{"compound": "amorphous InGaZnO4 of low density (4.75 g/cm³)", "system": "In atom (neighbours O at 2.03, 2.08, 2.10 and 2.44 Å; H at 1.78 Å; nearest metal Zn at 2.90 Å; 1.78 Å from the defect) at an O vacancy holding one H (charge +1; as H on metal; the missing O was bonded to 1 In, 1 Ga and 1 Zn; nearest metals Zn at 1.8 Å, Ga at 2.2 Å, In at 2.2 Å, Ga at 3.2 Å and Zn at 3.7 Å)", "method": "LAK ΔSCF on r2SCAN geometries", "remark": "not checked against measurements; a learned potential made the glass; without the cell's charged background, about 0.2 eV higher per unit of positive charge", "XPS chemical shift ΔE_b of the In 3d level relative to its mean in the defect-free film [eV]": 0.25}